rev-vdW-DF2 predicts that the saddle-point configuration for an inward P hop at the (Ni,Si)-terminated NiSi(111) surface (axes b < a < c, 1.3 P atoms/nm², between its most stable site on the surface and that up to 2.15 Å deep) (remark: the saddle leads to a state with a displaced host atom) has a lower of the two P vibrational frequencies perpendicular to the path (host atoms fixed) of 306 1/cm and a vibrational wavenumber of P in the frozen host (upper of two modes normal to the path) of 351 1/cm.